DFT results

Task: estimate the r2SCAN, intrinsic part, bands filled at 300 K result for trigonal Na₂TlBi₃ (space group P3̄m1).
Answer: σSH (r2SCAN) 282 ħ/e S/cm and SHC for spin along the spin-current direction (r2SCAN) 60 ħ/e S/cm